Calculations on vacancy-mediated migration of Ir in NbSi2 in No. 180 (occupying the Nb lattice site, associated with a missing Nb atom) with DFT-r2SCAN yield a Bader charge on Ir at the saddle point of -1.27 e, an Ir magnetic moment at the saddle point of 0 μ_B, a V_rel (saddle point) of -1.1 Å^3, a shortest Ir–Si separation in the transition-state geometry of 2.52 Å and a shortest Ir–Nb separation in the transition-state geometry of 3.08 Å. Calculations on the band of the Hf-O stretch of OH bonded to three Hf (the lower in wavenumber of 2 such; one mode per cell) at the reacting site before the step O-H* + O-HfCl3* → (O)2HfCl2* + HCl (earlier: HfCl4 binds at O-H and loses Cl as HCl; one surface proton had also moved) on hydroxylated monoclinic HfO2(001), with 7.6 bridging OH per nm² (1.1 nm² cell) with rev-vdW-DF2 yield a d_avg of the bonds involved in the stretching mode of 2.234 Å. Calculations on the aqueous oxidation of the Ge-Ge bond of Ge(OGeH3)(GeH3)2-GeH3 (a cluster model of germanium under its native oxide) by peracetic acid (3 further explicit waters, etchant at 1 mol/L, multistep oxidation) with ωB97M-V/C-PCM//B3LYP-D4 (remark: this method missed its lab check; probably too high, as this functional overestimates saddles with a long O-O bond; ωB97M-V's barriers for Ge and SiGe are far above those from measured etch rates) yield a Gibbs free energy barrier at 25 °C (largest rise from the reactants or any preceding minimum) of 117.6 kJ mol⁻¹ and a log10 of the Eyring rate constant per bond (s⁻¹) at 25 °C and 1 M etchant of -7.8. With RPBE//rev-vdW-DF2, we obtain for the reaction HCOOH* → HCOO* + H* on Rh(111) precovered with 3.0 CH2CHCH2 per nm² (1.01 nm² cell) an E_a of the reverse step, with the products adsorbed apart as the reference of 0.80 eV and a transition-state destabilization relative to the clean surface, both energies referenced to the gas (positive = less stable) of 0.25 eV. Calculations on interstitial H in amorphous In2O3 (in cells of 150 atoms) (150-atom supercell, sample 4, E_F at the CBM, referenced to ½H2) with DFT-HSE06 (remark: a learned potential made the glass; not checked against measurements) yield an E_f at the most stable site (q = +1) of -1.76 eV and a formation energy E_f at the most favorable site for charge -1, with the -1 state restricted to the hydride of 1.39 eV. With rev-vdW-DF2, we obtain for the reaction 4 ZrCpCl3(g) + 6 H2(g) + 2 SiH4(g) → ZrSi2(s) + 3 ZrCl4(g) + 10 C2H4(g) (remark: this method missed its lab check, putting depositions too far uphill) an electronic contribution to the reaction energy of 3.01 eV, a Gibbs free energy of reaction at 200 °C and 1 bar partial pressure of each gas of 2.34 eV, a Gibbs free energy of reaction at 300 °C and 1 bar partial pressure of each gas of 1.97 eV and a Gibbs free energy of reaction at 400 °C and 1 bar partial pressure of each gas of 1.62 eV. Calculations on Tc on Al's site in wurtzite AlN in P63mc (charge -1, spin 5/2, about C3v symmetry, nucleus: Al with 4 N at 1.84 to 1.91 Å, 3.12 Å from the atom with the most spin, mean of 6 alike) with PBEsol on HSE06 geometries (remark: the isotropic part lacks core polarization) yield an isotropic ²⁷Al HFCC of 4.82 MHz and a ²⁷Al anisotropic hyperfine constant b (A∥ = a + 2b) of 0.47 MHz. With DFT-r2SCAN, we obtain for an O atom (bonded to 2 Ga and 1 Zn; 2.77 Å from the defect) at an O vacancy (charge 0; the missing O was bonded to 2 Ga and 1 Zn; nearest metals Ga at 1.5 Å, Ga at 1.7 Å, Zn at 2.0 Å, Zn at 3.5 Å and Ga at 3.6 Å) in amorphous 1:1:2 indium-gallium-zinc oxide (remark: not checked against measurements; a learned potential made the glass; with the core hole its sign may differ) an initial-state oxygen 1s core-electron binding energy minus its mean value in the film without defects of 0.33 eV and an initial-state O 1s core-level shift (CLS) from the same atom's binding energy in the pristine structure of -0.08 eV. Calculations on the first intermediate on the reaction profile for Si-O bond breaking in water with H3PO4 as the etchant (SiO2 represented by the Si(OH)F2-OSiH3 cluster) (4 further explicit waters, etchant at 1 mol/L, associative path; at this point: adduct) with ωB97M-V/SMD//B3LYP-D4 yield a WBI(Si–O_leaving) of 0.70, an IAO partial charge of the central Si of 1.97 e and a leaving O atom charge (IAO) of -1.02 e. Calculations on an O atom (bonded to 3 In and 1 Ga; 2.71 Å from the defect) at an O vacancy holding one H (charge -1; as H on metal; the missing O was bonded to 1 In and 3 Ga; nearest metals In at 1.5 Å, Ga at 1.7 Å, Ga at 2.1 Å, Ga at 2.7 Å and Ga at 3.0 Å) in amorphous indium gallium oxide with an atomic In:Ga ratio of 1:1 with HSE06 on r2SCAN geometries (remark: such values missed their lab check; a learned potential made the glass; metals trap two of the electrons, and in HSE06 such forms are almost never as stable as charge +1; includes a lasting rearrangement of the glass) yield a NQCC C_Q for ¹⁷O of -1.39 MHz. With PBEsol ΔSCF on r2SCAN geometries, we obtain for an O atom (bonded to 1 Al at 1.76 Å and 2 Mo at 2.06 to 2.10 Å; 3.6 Å from the defect's centre; 1.9 Å into the amorphous Al2O3 from the electrode's outer plane) at interstitial C (in the electrode's outer plane) in a stack of amorphous Al2O3 sandwiched between Mo(110) electrodes with 6.2 additional O atoms/nm² (remark: atoms' shifts narrowly missed their lab check; one small model of the interface; the stack has a lower, rebuilt form; includes a wider rearrangement of the stack; the oxide's binding energies are probably too high) an O 1s core-electron binding energy (CEBE) from the Fermi level, with one-line calibration to experiment of 530.48 eV. With DFT-r2SCAN, we obtain for interstitial Pd (Pd_i) diffusion in WSi2 in No. 139 (remark: not checked against measurements; may not be converged with the cell's size) a formation energy of the highest transition state for Pd migration, referenced to bulk Pd of 7.76 eV. Calculations on an O atom (of a hydroxyl; neighbours Zn at 2.06 Å (which has 4 O), In at 2.20 Å (6 O), In at 2.32 Å (6 O); H at 0.983 Å; 0.98 Å from the defect) at interstitial H (charge +1; as a hydroxyl; nearest metals Zn at 2.4 Å, Ga at 2.4 Å, In at 2.6 Å, In at 2.6 Å and In at 2.7 Å) in amorphous 1:2:1 indium-gallium-zinc oxide with HSE06 ΔSCF on r2SCAN geometries (remark: a learned potential made the glass; without the cell's charged background, about 0.2 eV higher per unit of positive charge) yield an O 1s core-level shift (CLS) from the mean O binding energy in the pristine film of 1.46 eV. With r2SCAN+rVV10, we obtain for a free-standing (0001) film of 7 cation layers cut from wurtzite (P63mc) ZnO (2×2 cell, with 2 × (OH⁻ added on the positive face and H⁺ added on the negative face), doped with 1 Ga for Zn and 1 N for O per 36 Å² cell, dopants in the outermost cation layer at the polarization's positive face) (remark: not checked against measurements) a dopant-induced mean bond-vector change of cation layer 1 (layers counted from the polarization's positive face) of 0.52 Å, a dopant-induced mean bond-vector change of cation layer 2 (layers counted from the polarization's positive face) of 0.12 Å, a dopant-induced mean bond-vector change of cation layer 3 (layers counted from the polarization's positive face) of 0.04 Å, a dopant-induced mean bond-vector change of cation layer 4 (layers counted from the polarization's positive face) of 0.01 Å, a dopant-induced mean bond-vector change of cation layer 5 (layers counted from the polarization's positive face) of 0.01 Å and a dopant-induced mean bond-vector change of cation layer 6 (layers counted from the polarization's positive face) of 0.00 Å. With harmonic transition-state theory on RPBE//rev-vdW-DF2, we obtain for the reaction MoBr4* → MoBr3* + Br* on Mo(110) precovered with 7.1 CH3 per nm² (1.12 nm² cell) (remark: may be too fast, as any rise to the separated fragments isn't counted) a log10 of the reactive sticking coefficient at 300 °C, neglecting site blocking by the layer of -22.7. With ωB97M-V//ωB97X-D3(BJ), we obtain for the formation of Cl⁻ and neutral NbCl4(thf) by DEA to NbCl5(thf) in the gas phase (thf: tetrahydrofuran) (remark: not checked against measurements) a thermodynamic energy threshold E_thr at 0 K of -0.87 eV. Calculations on heavily doped InAs (F-43m) with 1.56% substitution of In by Sc ([Sc] = 2.8×10²⁰ cm⁻³) (regular array of uncharged dopant atoms, r2SCAN+rVV10-optimized cell of the undoped host, spin-orbit effects omitted) with LAK on r2SCAN geometries (remark: the same calculation in HSE06 missed its lab check) yield a calculated energy gap change due to doping, between the band edges of host character of 0.074 eV. With DFT-r2SCAN, we obtain for N on O's site next to Sr on Hf's site in HfZrO4 in Pc (polar orthorhombic phase, Hf and Zr in alternate (001) planes, charge +1, on the O site with 2 Hf at 2.04 to 2.13 Å and 1 Zr at 2.17 Å) (remark: such values missed their lab check, which had only other elements) a Zr 3d binding energy shift relative to defect-free bulk in the initial-state approximation (single atom 2.7 Å from the defect centre) of -0.03 eV, a Hf 4f binding energy shift relative to defect-free bulk in the initial-state approximation (single atom 3.0 Å from the defect centre) of 0.13 eV, a Hf 4f binding energy shift relative to defect-free bulk in the initial-state approximation (single atom 3.4 Å from the defect centre) of 0.19 eV and a Hf 4f binding energy shift relative to defect-free bulk in the initial-state approximation (single atom 3.8 Å from the defect centre) of 0.36 eV. With HSE06 ΔSCF on r2SCAN+rVV10 geometries, we obtain for a Cl atom (in Cl3Ge; bonded to Ge; accepting an H bond from O; one of 3 alike) of reacted GeCl4 (split into Cl3Ge (on Si) and Cl (on Si)) on Si(100)-(2×1):H,OH with one of each on every dimer and all OH along the same edge of the row (adsorbed at a surface density of 0.85 × 10¹⁴ per cm²) (remark: not checked against measurements; the surface is metastable, as it has a lower form; includes a rearrangement of the slab; other products may be lower) a Cl 2p3/2 core-electron binding energy shift (ΔCEBE) relative to Cl bound to Ge in an isolated GeCl4 molecule of -2.76 eV. Calculations on La-substituted Pbca HfO2 (antipolar orthorhombic), La/(all cations) = 6.25%, compensating O vacancy site fraction = 1.56% (in-plane lattice fixed to the polar phase's (111) plane at -2% biaxial strain, most stable orientation of this phase, one Hf30La2O63 special quasirandom structure) with DFT (LDA) (remark: not checked against measurements) yield a shortest pseudocubic lattice parameter of 4.940 Å, a middle pseudocubic lattice parameter of 5.003 Å and a largest pseudocubic lattice parameter of 5.169 Å. Calculations on a nearest-neighbor Al_C–N_C pair in cubic diamond (C) (charge -1, spin 1/2, about Cs symmetry, nucleus: C with 4 C at 1.49 to 1.55 Å, 1.49 Å from the atom with the most spin, mean of 2 alike) with DD-PBE0 on HSE06 geometries yield a carbon-13 contact hyperfine coupling of -23.2 MHz, an anisotropic ¹³C HFC A_aniso (A∥ = A_iso + 2A_aniso) of 0.99 MHz and a spin-up minus spin-down electron count in the atom's Voronoi cell of 0.000 electrons. Calculations on cleavage through a sheet of Ga on Ir sites in the (111) plane of Ir in Fm-3m (3.91 Ga per nm² or 1 per 4 primitive cells of the plane, neutral cell, cut between atomic planes 2.22 Å apart) with RPBE on rescaled r2SCAN geometries (remark: not checked against measurements) yield an ideal work of separation to form two relaxed surfaces of 3.81 J/m^2. Calculations on the transition state for conversion of BCl(OH)2 and H2O into B(OH)3 and HCl by homogeneous vapor-phase protonolysis (singlet pathway) with ωB97X-D3(BJ) yield an imaginary frequency ν‡ (absolute value) of 470 cm-1 and a sum of Hirshfeld atomic charges Σq over the fragment from reactant 1 of -0.24 e. With G0W0@ωB97X-D3(BJ)//ωB97X-D3(BJ), we obtain for gaseous BiH3 (name: bismuth trihydride) (remark: not checked against measurements) a binding energy of occupied level 2, counted from the highest, with levels of like energy grouped of 11.8 eV and a binding energy of occupied level 3, counted from the highest, with levels of like energy grouped of 19.5 eV. Calculations on the gas-phase dissociation V(O)Et3 → V(O)Et2 + C2H5 with PBE0-D3(BJ)//ωB97X-D3(BJ) (remark: not checked against measurements) yield a BDE at 0 K of 1.93 eV. With rev-vdW-DF2, we obtain for CH2NC adsorbate on delta-Ni2Si(100) indexed with b < a < c, Ni termination, precovered with Si at 15.3 nm⁻² (lateral cell area: 1.05 nm²) a sum of net atomic Bader charges over the adsorbate of -1.82 e, an adsorption-induced work function change of 0.04 eV and a harmonic ν_max of the adsorbate of 2998 cm-1. With RPBE//rev-vdW-DF2, we obtain for C2H5* on hfac-precovered Ru(0001) (1.3 hfac/nm²) (1.59 nm² cell, hfac: hexafluoroacetylacetonate) (remark: the same calculation in rev-vdW-DF2 missed its lab check on clean surfaces; the clean surface's cell may differ in width) a change in adsorption energy relative to the clean surface (positive = weaker binding) of 0.08 eV. Calculations on a Ga atom (neighbours O at 1.83, 1.90 and 1.92 Å; H at 1.59 Å; nearest metal In at 3.18 Å; 1.59 Å from the defect) at an O vacancy holding two H (charge +2; as one H on metal and a hydroxyl; the missing O was bonded to 1 In and 2 Ga; nearest metals Ga at 2.0 Å, Ga at 2.1 Å, In at 2.4 Å, In at 3.0 Å and Ga at 3.7 Å) in amorphous indium gallium oxide with an atomic In:Ga ratio of 2:1 with LAK on r2SCAN geometries (remark: such values missed their lab check; a learned potential made the glass; the sign means little, as η is near 1) yield a nuclear quadrupole coupling constant C_Q of ⁷¹Ga of -20.5 MHz and an electric-field-gradient (EFG) asymmetry η of 0.99. Calculations on the aqueous oxidation of the In-N bond of InCl2(H2O)-NH2 (a cluster model of InN) by Br2 (3 further explicit waters, etchant at 1 mol/L, multistep oxidation) with ωB97M-V/SMD//B3LYP-D4 (remark: this method missed its lab check; no saddle was found, so a constrained structure stands in for it; includes the metal's uptake of water; the metal may hold too few waters) yield a relative Gibbs energy of TS1 (N-Br formation, 25 °C, separated reactants taken as zero) of 69.8 kJ mol⁻¹ and a Gibbs free energy of TS2 (Br–Br bond cleavage) relative to the separated reactants at 25 °C of 6.9 kJ mol⁻¹. With DFT-r2SCAN, we obtain for BaF2 in No. 225 (fluorite phase, (001)[100] shear deformation with the remaining strain components free to relax) (remark: past the first instability in r2SCAN) a ρv² of the slowest elastic wave under 31.5% shear strain of 1.4 GPa and a ρv² of the slowest elastic wave under 35% shear strain of -5.3 GPa. Calculations on the reaction Se-Se + H2 → Se-H + H-Se of one molecule with one Se-Se bond in glassy As2Se3 (d(Se–Se) = 2.36 Å for a single typical bond, attacked Se: 1 Se, 1 As, leaving Se: 1 Se, 1 As, 97° to the bond) with r2SCAN+rVV10 (remark: a learned potential made the glass; other bonds change too) yield a ZPE(TS) − ZPE(free gas) − ZPE(empty glass) of 0.09 eV. Calculations on the reaction SiH3Cl* → SiH3* + Cl* on Ni/Si-terminated NiSi(111) precovered with 1.9 (Cp) per nm² (1.54 nm² cell) with harmonic transition-state theory on r2SCAN+rVV10//rev-vdW-DF2 (remark: the same calculation in rev-vdW-DF2 missed its lab check on clean surfaces' barriers; an adsorbed state may be short-lived) yield a log10 of the rate constant of the forward reaction in s⁻¹ at 200 °C of 10.3, a log10 of the rate constant of the forward reaction in s⁻¹ at 300 °C of 10.6 and a log10 of the rate constant of the forward reaction in s⁻¹ at 400 °C of 10.8.